Computed values

We ran DFT-r2SCAN on Sr4RuO6 (R-3c) and found that its density is 5.59 g/cm^3, its signed distance to the hull of all other phases (positive above) is -2 meV/atom and its cohesive energy (E_coh) is 5.36 eV atom⁻¹.

We ran DFT-r2SCAN on Sc₄TiN₅ (I4/m, no. 87) and found that its density is 4.54 g/cm^3, its cohesive energy (E_coh) is 6.60 eV atom⁻¹ and its DOS(EF) is 0.175 per eV per atom.

In the lab, Rh3Si4 (Pnma) shows a density of 7.075 g/cm³ (orthorhombic, X-ray density). We ran DFT-r2SCAN on Rh3Si4 (Pnma) and found that its density is 7.04 g/cm^3, its signed distance to the hull of all other phases (positive above) is -3 meV/atom, its cohesive energy (E_coh) is 5.74 eV atom⁻¹ and its DOS(EF) is 0.12 per eV per atom.

We ran DFT-PBEsol on La8Ir24Al15Si (Cmm2) and found that its density is 12.37 g/cm^3, its signed distance to the hull of all other phases (positive above) is 57 meV/atom and its DOS(EF) is 0.63 per eV per atom.

We ran r²SCAN+rVV10 on Lu₂Zr₂O₇ (C2/m, no. 12) and found that its density is 6.25 g/cm^3, its signed distance to the hull of all other phases (positive above) is 165 meV/atom and its cohesive energy (E_coh) is 7.44 eV atom⁻¹.

We ran DFT-r2SCAN on FeRh₆B₃ (Cm, no. 8) and found that its density is 10.27 g/cm^3, its signed distance to the hull of all other phases (positive above) is 40 meV/atom, its cohesive energy (E_coh) is 5.88 eV atom⁻¹ and its DOS(EF) is 0.68 per eV per atom.

Measurements on Sb2Se3 (Pnma) find a cohesive energy of 2.82 eV per atom (heats of formation). Measurements on Sb2Se3 (orthorhombic, Pnma) find a density of 5.81 g/cm³. When rhombohedral Sb₂Se₃ is calculated with r²SCAN+rVV10, the density is 5.87 g/cm^3, the signed distance to the hull of all other phases (positive above) is 17 meV/atom and the cohesive energy (E_coh) is 3.01 eV atom⁻¹.

When ScInTe3 (R3m) is calculated with r²SCAN+rVV10, the density is 5.44 g/cm^3, the signed distance to the hull of all other phases (positive above) is 12 meV/atom and the cohesive energy (E_coh) is 3.77 eV atom⁻¹.

When Hg₂CdTe₃ (Cmc2₁, no. 36) is calculated with r²SCAN+rVV10, the density is 7.14 g/cm^3, the signed distance to the hull of all other phases (positive above) is 10 meV/atom and the cohesive energy (E_coh) is 1.99 eV atom⁻¹.

We ran r²SCAN+U on BiCr8Mo7F48 (R-3) and found that its density is 4.38 g/cm^3 and its signed distance to the hull of all other phases (positive above) is 8 meV/atom.

We ran DFT-r2SCAN on La₂Pd₄Zn₅ (Fmmm, no. 69) and found that its density is 8.22 g/cm^3, its signed distance to the hull of all other phases (positive above) is 13 meV/atom, its cohesive energy (E_coh) is 3.53 eV atom⁻¹ and its DOS(EF) is 0.43 per eV per atom.

When AgInSnSe4 (I-4) is calculated with DFT-r2SCAN, the density is 5.44 g/cm^3, the signed distance to the hull of all other phases (positive above) is 1 meV/atom and the cohesive energy (E_coh) is 3.15 eV atom⁻¹.

We ran r²SCAN+rVV10 on NaInTe₂ (Ibam, no. 72) and found that its density is 5.27 g/cm^3 and its cohesive energy (E_coh) is 2.93 eV atom⁻¹.

When Ag2Ga2Se3S (C2) is calculated with r²SCAN+rVV10, the density is 5.55 g/cm^3, the signed distance to the hull of all other phases (positive above) is 1 meV/atom and the cohesive energy (E_coh) is 3.49 eV atom⁻¹.

We ran DFT-r2SCAN on Sc₅O₂ (C2/m, no. 12) and found that its density is 3.63 g/cm^3, its signed distance to the hull of all other phases (positive above) is 30 meV/atom, its cohesive energy (E_coh) is 5.49 eV atom⁻¹ and its DOS(EF) is 0.66 per eV per atom.

When PrPt₂Al₃ (C2/m, no. 12) is calculated with DFT-r2SCAN, the density is 9.09 g/cm^3, the signed distance to the hull of all other phases (positive above) is 17 meV/atom and the DOS(EF) is 0.46 per eV per atom.